| Formula | Space group | Functional | Remark | Formation energy [eV per atom] |
|---|---|---|---|---|
| Au₂FeGeSe₄ | Pmn2₁ | PBEsol | not the ground state | -0.05 |